Computed values

Crystal; System; Theory; Remark; Adsorption energy for molecular (undissociated) adsorption, negative if favorable [eV]
amorphous HfO2 with 6.7 F per nm²; "HfCl4 adsorbed on a full inhibitor layer of aniline (bound by aniline → aniline*; 3.3 per nm²), 1.19 nm² cell"; ωB97M-V//r2SCAN+rVV10; "not checked against measurements; one patch of a glass that a learned potential made; the slab has a lower form"; -0.63
β-Si3N4(0001) with 6.0 OH and 6.0 NH per nm², carrying the product of Ru(chd)(CO)3 → Ru(chd)(CO)2* + CO; H2 adsorbed, 1.50 nm² periodic slab model; HSE06-D3(BJ)//r2SCAN+rVV10; "not checked against measurements; the reference surface relaxed to a lower form; the slab has a lower form"; -0.09
bare W(110); "bis(tert-butylimido)bis(dimethylamido)molybdenum adsorbed on a full inhibitor layer of butanethiol (bound by BuSH → C4H9S* + ½ H2; 6.1 per nm²), less one molecule per cell,, 1.48 nm² cell"; rev-vdW-DF2//r2SCAN+rVV10; "not checked against measurements; the reference layer relaxed to a lower form"; -0.67
clean (110) facet of Mo; "MoF6 adsorbed on a full inhibitor layer of trimethoxy(propyl)silane (bound by Si(nPr)(OMe)3 → SiC5H13O2* + CH2O* + ½ H2; 2.0 per nm²), 1.54 nm² periodic slab model"; optB88-vdW//r2SCAN+rVV10; "not checked against measurements; it binds more strongly between the inhibitors; the adsorbed precursor is ionized, so this holds only at about one per cell"; -2.03
SiOCH, modeled as methylated amorphous SiO₂ with 2.8 Si-CH₃ and 1.4 OH per nm²; "bis(hexafluoroacetylacetonato)copper adsorbed on a full inhibitor layer of (dimethylamino)trimethylsilane (bound by SiMe3(NMe2) + H* → SiC3H9* + C2H7N; 0.7 per nm²), 1.45 nm² periodic slab model"; r2SCAN+rVV10; "not checked against measurements; crowded by its periodic images; one patch of a glass that a learned potential made; the slab may have a lower form"; -1.03
clean (0001) facet of Ru; "H2 adsorbed on a full inhibitor layer of (diethylamino)trimethylsilane (bound by SiMe3(NEt2) → SiC7H18N* + ½ H2; 1.9 per nm²), 1.57 nm² periodic slab model"; r2SCAN+rVV10; "this method missed its lab check on layers' densities and losses; includes a rearrangement of the surface; the adsorbed molecule has a nearly broken bond"; -0.13
pristine (100) surface of TiN; "trimethylindium adsorbed on a full inhibitor layer of butanethiol (bound by BuSH → C4H9S* + ½ H2; 5.6 per nm²), 1.78 nm² periodic slab model"; optB88-vdW//r2SCAN+rVV10; "not checked against measurements; its electronic state is in doubt; the reference layer relaxed to a lower form"; -0.49
amorphous MoO₃ with 4.1 OH/nm² (model of the native oxide on Mo); "bis(ethylcyclopentadienyl)ruthenium adsorbed on a full inhibitor layer of pyridine (bound by pyridine → C5H4N* + H*; 2.0 per nm²), less one molecule per cell,, 1.46 nm² periodic slab model"; optB88-vdW//r2SCAN+rVV10; "not checked against measurements; one patch of a glass that a learned potential made"; -1.18
OH-terminated amorphous Ta₂O₅ (4.7 OH nm⁻²); "MoO2Cl2 adsorbed on a full inhibitor layer of acetylacetone (enol) (bound by Hacac + OH* → C5H7O2* + H2O; 3.1 per nm²), less one molecule per cell,, 1.27 nm² periodic slab model"; optB88-vdW//r2SCAN+rVV10; "not checked against measurements; one patch of a glass that a learned potential made; the slab has a lower form"; -1.56
bare Co(0001); "H2 adsorbed on a full inhibitor layer of 3-hexyne (bound by hexyne → C6H9* + ½ H2; 3.4 per nm²), 1.47 nm² cell"; r2SCAN+rVV10; this method missed its lab check on layers' densities and losses; -0.05
clean (111) facet of Cu; "H2O adsorbed on a full inhibitor layer of 1,3-dimethylimidazol-2-ylidene (bound by IMe → C5H7N2* + ½ H2; 3.4 per nm²), 1.48 nm² periodic slab model"; RPBE//r2SCAN+rVV10; r2SCAN+rVV10 missed its lab check on layers' densities and losses; -0.03
(0001)-oriented wurtzite ZnO with a hydroxyl-terminated surface carrying 5.6 bridged OH groups/nm²; "bis(ethylcyclopentadienyl)ruthenium adsorbed on a full inhibitor layer of aniline (bound by aniline + OH* → C6H6N* + H2O; 4.9 per nm²), 1.44 nm² periodic slab model"; r2SCAN+rVV10; "not checked against measurements; the polar slab has an unscreened field"; -0.78